Q: What does r2SCAN+rVV10 and r2SCAN give for Li2C5O5·2H2O in C2/c?
A: The electron Fröhlich coupling constant is 7.73, the Fröhlich coupling constant α for holes is 5.42, the E<sub>b</sub> (hole polaron) is 387 meV and the average LO phonon energy is 65 meV.